BiTe (space group F-43m) / DFT (LDA) (remark: doubtful: it includes the strain energy of another functional's geometry) / energy relative to the P-3m1 phase 524.6 meV per atom
TiTa (space group Pm-3m) / DFT-PBE (remark: doubtful: it includes the strain energy of another functional's geometry) / energy relative to the P-3m1 phase -35.34 meV per atom
LiSbS<sub>2</sub> (space group P4/mmm) / PET-MAD-S 1.6+D3(BJ) (machine-learned potential) / energy relative to the P-3m1 phase 2.60 meV per atom
rock-salt BiSe / DFT (LDA) (remark: doubtful: it includes the strain energy of another functional's geometry) / energy relative to the P-3m1 phase 128.9 meV per atom
SiSn (space group F-43m) / GFN1-xTB (tight binding) / energy relative to the P-3m1 phase 103.7 meV per atom
α-NiS (space group P63/mmc), started as P63mc / DFT-PBEsol (remark: doubtful: it includes the strain energy of another functional's geometry) / energy relative to the P-3m1 phase 0.03 meV per atom
Na<sub>2</sub>NiO<sub>2</sub> (space group Cmc2<sub>1</sub>) / DFT-PBEsol / energy relative to the P-3m1 phase -309.5 meV per atom
H<sub>2</sub>CdO<sub>2</sub> (space group P3m1) / r²SCAN+D4 / energy relative to the P-3m1 phase 199.6 meV per atom
SnSi2 (space group I4/mmm) / GFN1-xTB (tight binding) / energy relative to the P-3m1 phase 89.55 meV per atom
RhCo (space group Pm-3m) / PET-OMat-S (machine-learned potential) / energy relative to the P-3m1 phase 97.94 meV per atom
rock-salt SnP / DFT (r2SCAN) (remark: doubtful: it includes the strain energy of another functional's geometry) / energy relative to the P-3m1 phase -13.40 meV per atom
Li<sub>2</sub>MnF<sub>6</sub> (space group P-31m) / DFT (r2SCAN) (remark: doubtful: it includes the strain energy of another functional's geometry) / energy relative to the P-3m1 phase -14.22 meV per atom